MgCd2ZnTe4 (Cm) by GGA-PBEsol → longitudinal speed of sound in a polycrystal 3.383 km/s, transverse speed of sound in a polycrystal 1.654 km/s, elastic Debye temperature 173.6 K